Simulation summary

At the r²SCAN+rVV10 level, germanium-doped ZrO2 in the polar Pca2_1 phase, Ge on 6.25% of cation sites (ε_xx = ε_yy = -2% referred to the polar phase's (001) plane, this phase's own lowest-energy orientation, one SQS realization, Zr30Ge2O64) (remark: not checked against measurements) shows an energy relative to the polar Pca21 film of -9.0 meV per formula unit.
According to LDA, ZrO2, polar orthorhombic phase (Pca21) (epitaxial constraint: polar phase (111), biaxial strain 0%, orientation chosen by lowest energy for this phase) (remark: not checked against measurements) has an energy relative to the polar Pca21 film of 0.0 meV per formula unit.
According to HSE06 on r²SCAN+rVV10 geometries, antipolar o-ZrO2 (Pbca) with 3.12% Ca cation substitution compensated by 1.56% vacancies on the O sublattice (ε_xx = ε_yy = -2% referred to the polar phase's (111) plane, this phase's own lowest-energy orientation, one SQS realization, Zr31CaO63) (remark: not checked against measurements) has an energy relative to the polar Pca21 film of -13.2 meV per formula unit.
According to PBEsol, monoclinic (P21/c) Hf0.5Zr0.5O2 with Mg on 3.12% of the cation sites and compensating vacancies on 1.56% of the O sites (clamped to the polar phase's (111) plane at +3% biaxial strain, in its own lowest orientation, one quasi-random Zr16Hf15MgO63 cell) (remark: not checked against measurements) has an energy relative to the polar Pca21 film of -53.2 meV per formula unit.